Calculated properties

BaPt3O6 [Cmmm] / vdW-DF / volume: 14 Å³ per atom
PbSi9 [I-4], +1.8% shear strain between [110] and [001] / GLLB-SC (remark: doubtful) / CBM effective mass: 0.27 m_e
Ca2Mg4AsBi3 [Cm], -1.2% uniaxial strain along [001] / PBE / d_max from As to its first coordination shell: 2.780 angstrom / ⟨ε⊥⟩: 0.322 %
ordered TiS1.75Te0.25 [R3m] / MACE-MPA-0 (machine-learned potential) / shear modulus (VRH average): 23.89 GPa / aggregate Young's modulus Y (VRH): 61.49 GPa / elastic constant C11: 81.06 GPa / elastic constant C12: 31.85 GPa / elastic constant C13: 31.47 GPa / elastic constant C33: 80.86 GPa